PET-MAD-S 1.6 (machine-learned potential) run on CaMg2NZn (P4/mmm, no. 123) finished: ΔEf = -0.48 eV per atom
BLYP run on Cu8In (Immm, no. 71) (remark: doubtful: it includes the strain energy of another functional's geometry) finished: ΔEf = 0.10 eV per atom
LDA run on CaAu2Al (P63/mmc) (remark: doubtful: it includes the strain energy of another functional's geometry) finished: ΔEf = -0.68 eV per atom
vdW-DF3-opt1 run on ordered W0.25Mo0.75Ru (P-6m2, no. 187) (remark: doubtful: it includes the strain energy of another functional's geometry) finished: ΔEf = 0.07 eV per atom
PET-MAD-S 1.6 (machine-learned potential) run on Al2Ga4NP3As2 (Pm) finished: ΔEf = -0.48 eV per atom
PET-OMat-S (machine-learned potential) run on Co4Ge4TiZr3 (Pm, no. 6) finished: ΔEf = -0.69 eV per atom
PET-OMAD-S+D3(BJ) (machine-learned potential) run on Ga3In5Se6Te2 (Cm, no. 8), isolated sheet, layer number N = 1 finished: ΔEf = -0.29 eV per atom
r²SCAN-L run on Al4CuNi2 (R-3m, no. 166) (remark: doubtful: it includes the strain energy of another functional's geometry) finished: ΔEf = -0.48 eV per atom